First-principles data

Task: estimate the ωB97M-V//r2SCAN+rVV10 result for a full inhibitor layer of trimethylamine (bound by NMe3 → NMe3*) on a-HfO2 with a surface OH coverage of 6.7 per nm² (1.19 nm² supercell, coverage of 1.7 molecules/nm²) (remark: r2SCAN+rVV10 missed its lab check on layers' densities and losses; one more molecule would fit; one patch of a glass that a learned potential made; this layer may not form).
Answer: average energy change of the reaction per molecule -1.06 eV and reaction energy of putting back the most weakly held molecule -0.81 eV

Task: estimate the HSE06-D3(BJ)//r2SCAN+rVV10 result for a full inhibitor layer of ethanol (bound by EtOH + OH* → C2H5O* + H2O) on a-SiO2 with a surface OH coverage of 4.1 per nm² (1.45 nm² supercell, coverage of 3.4 molecules/nm²) (remark: r2SCAN+rVV10 missed its lab check on layers' densities and losses; one patch of a glass that a learned potential made; the slab has a lower form; this layer may not form).
Answer: average energy change of the reaction per molecule -0.12 eV and reaction energy of putting back the most weakly held molecule 0.00 eV

Q: What does r2SCAN+rVV10 give for a full inhibitor layer of FC6H4NH2 (bound by FC6H4NH2 + OH* → C6H5NF* + H2O) on a-Al2O3 with a surface OH coverage of 7.2 per nm² (1.11 nm² supercell, coverage of 3.6 molecules/nm²) (remark: this method missed its lab check on layers' densities and losses; one patch of a glass that a learned potential made; the full layer is unfavourable at 200 °C and 100 Pa; the slab has a lower form)?
A: The average energy change of the reaction per molecule is 0.16 eV and the reaction energy of putting back the most weakly held molecule is 0.34 eV.

Task: estimate the optB88-vdW//r2SCAN+rVV10 result for a full inhibitor layer of benzotriazole (bound by benzotriazole → C6H5N3*) on bare W(110) surface (1.48 nm² supercell, coverage of 2.0 molecules/nm²) (remark: r2SCAN+rVV10 missed its lab check on layers' densities and losses; sensitive to the site).
Answer: average energy change of the reaction per molecule -5.03 eV and reaction energy of putting back the most weakly held molecule -4.43 eV